Crystal, Symmetry, Case, Functional, Remark, Electron affinity χ [eV]
Ag2MgSiSSe3, Cm, "(010) face, 12.2 Å thick", HSE06, -, 3.94
Sn5SSe4, C2/m, "(100) face, 12.1 Å thick", PBEsol, -, 4.16
Sb2Te3, P-3m1, "2D slab, 1-layer", r2SCAN+D4, -, 4.16
AlCsTe2, I4/mcm, "(100) face, 9.0 Å thick", LAK, -, 2.61
AlGaInAs3, P3m1, "(11-20) face, 8.2 Å thick", PBEsol, -, 4.07
YBaNO, Pca21, "(010) face, 8.4 Å thick", PBEsol, -, 1.00
Zn4HgSe2Te3, R3m, "(11-20) face, 8.5 Å thick", r2SCAN, -, 3.75
AlGaP2, P21/m, "(001) face, 19.3 Å thick", GAM, -, 3.64
Ni2SeS3, P-3m1, "2D slab, 1-layer", r2SCAN+D3(BJ), -, 5.25
Ga3InSe4, P2/m, "2D slab, 1-layer", HSE06+D3, doubtful, 3.77
PtCs4O4, C2/m, "(010) face, 6.6 Å thick", LDA, -, 1.44
CaRbBrI2, P21/m, "(010) face, 4.6 Å thick", GAM, -, 2.55
Sn2GeSi2, C2/m, "(001) face, 11.5 Å layer with hydrogen surface passivation", HSEsol, doubtful: this k-mesh is coarse for a metal, 3.75
AgCsS3, C2/c, "(100) face, 11.2 Å thick", SCAN+rVV10, -, 4.95
Ir2YO6, P-31m, "(11-20) face, 10.4 Å thick", r2SCAN, not the ground state, 5.41
Zn2CdTe3, Cmc21, "(100) face, 19.7 Å thick", r2SCAN, -, 3.56
HgPb2S3, C2/m, "(100) face, 6.0 Å thick", HISS+SOC, -, 4.64
TaBa2RbO5, Immm, "(100) face, 4.0 Å thick", HSE03, -, 1.18
Pd2GeO6, -, "nitrogen dopant on an oxygen site (next to 2 Ge and 1 Pd) in a sheet, substitution level 1/30", HSE06, doubtful, 6.10
In2NAs, Pmc21, "(110) face, 13.5 Å thick", HSE06, -, 4.60
hexagonal YH3O3, P63/m, "(0001) face, 7.0 Å thick", PBEsol, -, 1.47
Li2NiO2, P-3m1, "(0001) surface, 14.8 Å film", r2SCAN, -, 0.81
Au2Cs3Br, P4/mmm, "(110) face, 5.9 Å thick", r2SCAN, -, 1.40
AlGaIn2Se6, C2/c, "(001) face, 7.9 Å thick", LDA, -, 4.49
Cs3H2F, I4/mmm, "(100) face, 6.5 Å thick", HSEsol, -, 0.81
In2AlNP2, Imm2, "(010) surface, 9.8 Å film", HSEsol, -, 4.21
Sn2GeSi, I-42d, "(110) face, 8.6 Å layer with hydrogen surface passivation", PBEsol, -, 3.61
HgAg2GeSSe3, Cm, "(010) face, 8.3 Å thick", r2SCAN, -, 4.43
ScBi2S4Cl, C2/m, "(010) surface, 7.8 Å film", HISS, -, 4.28
HfS2, -, "zirconium dopant on a hafnium site in a sheet, substitution level 1/16", PBEsol, -, 5.21
Sn3Sr2O8, C2/m, "(110) face, 11.1 Å thick", HISS, -, 2.66
Zn4CdSe3Te2, Imm2, "(010) face, 8.4 Å thick", r2SCAN, -, 3.65